First-principles data

the reaction CH3CH2CH3* → CH3CH2CH2* + H* on Ni-terminated δ-Ni2Si(100) (axes b < a < c) by optB88-vdW//rev-vdW-DF2 (remark: not checked against measurements) → surface reaction energy ΔE, each adsorbate in its own cell 0.47 eV
m-ZrO2 (100) slab in vacuum (P21/c, 5 cation layers), bare by LDA on r2SCAN+rVV10 geometries (remark: not checked against measurements) → surface energy per unit area (mean of both faces) 2.09 J/m2, ΔE_tot w.r.t. the bulk P21/c phase 721.4 meV per cation, abs. face-to-face vacuum-level offset 0.24 eV
Al-doped ferroelectric orthorhombic HfO2 (Pca2_1) with 12.5% of the cations substituted, the dopants clustered on neighboring sites and charge-compensating vacancies on 3.12% of the O sites, stress-free, Hf28Al4O62 cell by HSE06 hybrid DFT (remark: not checked against measurements) → bulk modulus (Voigt–Reuss–Hill average) 183 GPa, Hill shear modulus, GH 97 GPa
Si0.5Ge0.5(100)-(2×1), with one Cl on each dimer atom, methylsilane adsorbed, 1.22 nm² cell by HSE06-D3(BJ)//r2SCAN+rVV10 (remark: not checked against measurements; one random arrangement of the alloy) → molecular adsorption energy (negative if bound) -0.23 eV
3C-SiC:Al (F-43m, [Al] = 3.0×10²¹ cm⁻³, 6.25% of C sites), periodic array of neutral dopants, at the undoped r2SCAN lattice, no spin-orbit coupling by HSE06 on r2SCAN geometries (remark: not checked against measurements; the valence band edge is ill-defined) → doping-induced energy shift of the lowest VBM sublevel, majority spin -0.584 eV, spectral weight of the lowest level of the split valence band edge (majority spin) 61 %, ΔE on doping, 2nd-lowest split VBM level (majority spin) 1.423 eV, majority-spin spectral weight of the second-lowest level of the split valence band edge 32 %
gas-phase reaction Ti(tBu)(OMe)3 → Ti(OMe)3 + tBu by a collision-limit estimate on CCSD(T)//PBE0-D3(BJ) (remark: not checked against measurements) → log10 of an upper bound on the high-pressure rate constant in s⁻¹ at 200 °C -2.4, log10 of an upper bound on the high-pressure rate constant in s⁻¹ at 300 °C 1.9, log10 of an upper bound on the high-pressure rate constant in s⁻¹ at 400 °C 4.8
initially clean Mo(110) after adsorption of 7.2 H atoms per nm², 0.84 nm² cell by rev-vdW-DF2//r2SCAN+rVV10 (remark: r2SCAN+rVV10 missed its lab check on level shifts) → work function 4.88 eV, change in work function from the unmodified surface 0.10 eV
reaction AlH(EtCp)* → AlH* + (EtCp)* on Al/Co-terminated CoAl(110) by rev-vdW-DF2 (remark: this method puts whole depositions too far uphill) → surface reaction energy ΔE, each adsorbate in its own cell 0.05 eV
α-gallium nitride, point defect O_i, charge -2, atom: N with 4 Ga at 1.88 to 2.02 Å, 2.5 Å from the defect by r2SCAN meta-GGA → ground-state Bader charge of N -1.62 e, shift in the QTAIM atomic charge of N from its value in the defect-free crystal -0.01 e
a-TiO2 with a surface OH coverage of 4.1 per nm², HfCl4 adsorbed on a full inhibitor layer of butylphosphonic acid (bound by BuPO3H2 + OH* → PC4H10O3* + H2O; 3.4 per nm²), less one molecule per cell,, 1.46 nm² cell by r2SCAN+rVV10 (remark: a better pose may have been missed; one patch of a glass that a learned potential made; the reference layer relaxed to a lower form) → nearest-neighbour distance from the molecule's Cl to inhibitor H 2.14 Å, nearest-neighbour distance from the molecule's Hf to inhibitor O 2.10 Å, precursor Hf height above the top non-hydrogen atom of the undisturbed layer 1.6 Å, Bader charge of the adsorbate -0.06 e
gaseous ZrCl2Br⁺, singlet, cation of: bromodichlorozirconium by ωB97X-D3(BJ) → E_ZPE 0.099 eV
Co substituting for Si at the Σ11 (113)[1-10] symmetric tilt grain boundary in fluorite CoSi2, 1.07 solute atoms per nm² by DFT (PBEsol) (remark: the functionals differ on the solute's moment) → Co dopant magnetic moment 0.00 μB
3C-silicon carbide (F-43m), O_C–V_C center, 3C polytype, charge +1, spin 1/2, about Cs symmetry, nucleus: Si with 4 C at 1.88 to 1.89 Å, 3.05 Å from the atom with the most spin, mean of 2 alike by DD-PBE0 on HSE06 geometries → Voronoi atomic spin population ρ 0.014 electrons
gas-phase reaction TiCl3(NEt2) → TiCl2(NEt2) + Cl by a collision-limit estimate on r2SCAN-D4//PBE0-D3(BJ) (remark: not checked against measurements) → log10 of an upper bound on the high-pressure rate constant in s⁻¹ at 200 °C -30.3, log10 of an upper bound on the high-pressure rate constant in s⁻¹ at 300 °C -22.1, log10 of an upper bound on the high-pressure rate constant in s⁻¹ at 400 °C -16.3
bromine transfer from adsorbed Ta(NH2)Br to the N-terminated ε-TaN(10-11) surface to form adsorbed Ta(NH2) by harmonic transition-state theory on RPBE//rev-vdW-DF2 → decadic logarithm of the forward rate coefficient in s⁻¹ at 200 °C 6.3, decadic logarithm of the forward rate coefficient in s⁻¹ at 300 °C 7.5, decadic logarithm of the forward rate coefficient in s⁻¹ at 400 °C 8.4, log10 of the reverse rate coefficient in s⁻¹ per surface site at 300 °C, for unit coverages of the reacting species 10.9
Ru(CH3)Cl(CO)3(ads) → RuCl(CO)3(ads) + CH3(ads) on Ru(0001) by r2SCAN+rVV10//rev-vdW-DF2 (remark: this method puts whole depositions too far uphill) → surface reaction energy ΔE, each adsorbate in its own cell -0.96 eV